r²SCAN predicts that LiBa3RhO6 in C2/c has a mean Li Bader volume of 3.6 Å^3, a mean Ba Bader volume of 22.9 Å^3, a mean Rh Bader volume of 10.1 Å^3 and a mean O Bader volume of 14.5 Å^3.
r²SCAN gives Mg14AlSi in P-6m2 an interband contribution to ε2 at 3 eV of 4.3 and an interband contribution to ε2 at 5 eV of 0.78.
r²SCAN+U gives Na₃MnSiO₄(BO₃) in P2₁/m an avg. Bader charge (Na) of 0.89 e, an avg. Bader charge (Mn) of 2.06 e, an avg. Bader charge (Si) of 3.31 e, an avg. Bader charge (B) of 2.39 e and an avg. Bader charge (O) of -1.49 e.
r²SCAN predicts that CeMgSn in Pnma has an absolute value of the spin moment μS at the Ce site (SOC included) of 1.34 Bohr magnetons and a net spin moment with SOC of 1.91 μB per formula unit.
r²SCAN+U predicts that NaCa₂MoF₈ in Cmmm has a VB effective density of states at 300 K of 2.4e+21 per cm³, a splitting between the top valence band and the next same-spin band of 0.00 eV and an energy offset to the valence-band maximum of the other spin channel of 2.58 eV.
r²SCAN+rVV10 predicts that Ta2Te2Se in C2/m has a principal component of the electric field gradient at the selenium site of -9.51 ×10²¹ V/m² and a quadrupole asymmetry parameter for selenium of 0.67.
r²SCAN+rVV10 predicts that LuSeAt in Pmmn has an electron effective mass m* of 0.76 mₑ.
r²SCAN predicts that YAlGeO5 in Pbam has an electron effective mass m* of 0.52 mₑ.
r²SCAN+rVV10 gives Ag8BiTe6 in R-3 an occupied Te 5s band center relative to the Fermi level of -10.92 eV, a Te 5p PDOS per atom integrated over occupied states of 4.5 and an occupied Te 5p band center relative to the Fermi level of -2.39 eV.
r²SCAN+U gives Li₂CuPtO₄ in P2/m a Cu 3d PDOS per atom integrated over occupied states of 9.2, an occupied Cu 3d band center relative to the valence band maximum of -3.75 eV, a Pt 5d PDOS per atom integrated over occupied states of 7.7, an occupied Pt 5d band center relative to the valence band maximum of -4.09 eV, an O 2p PDOS per atom integrated over occupied states of 5.1 and an occupied O 2p band center relative to the valence band maximum of -3.81 eV.
r²SCAN+rVV10 gives RhSiTe₃ in R-3 a density of states effective mass for electrons of 1.2 mₑ, an effective density of states in the conduction band at 300 K of 3.2e+19 per cm³, an energy of the next conduction band above the lowest one of 0.73 eV, a hole eff. mass of 1.4 mₑ, a hole density-of-states effective mass of 3.4 mₑ and a VB effective density of states at 300 K of 1.6e+20 per cm³.
r²SCAN predicts that Sc₂Zr₄Ti in R3m has a Curie-Weiss temperature θCW of 35 K.
HSE gives Na₄MnGe₂Se₆ in C2 a calculated VBM–CBM gap of 2.7 eV. Experimentally, Na4MnGe2Se6 (monoclinic) has a band gap of 1.95 eV.
r²SCAN+rVV10 gives Ba3TiBi3 in Cmce a heat of formation of -0.9 eV/atom.
r²SCAN+rVV10 shifted to the HSE06 gap predicts that Rb₃Br₂Cl in P-3m1 has a zero-frequency electronic refractive index of 1.58, an ε_inf of 2.51, a refractive index at 589 nm of 1.61, an optical anisotropy Δn in the long-wavelength limit of 0.001, a refractive-index anisotropy at 589 nm of 0.001 and an Abbe number Vd of 41.
r²SCAN+rVV10 shifted to the HSE06 gap predicts that KBaUS4 in I4mm has a zero-frequency electronic refractive index of 2.31, an ε_inf of 5.35, a refractive index at 589 nm of 2.55, an optical anisotropy Δn in the long-wavelength limit of 0.044, a refractive-index anisotropy at 589 nm of 0.021 and an optical absorption edge at 1 μm⁻¹ (direct transitions only) of 2.41 eV.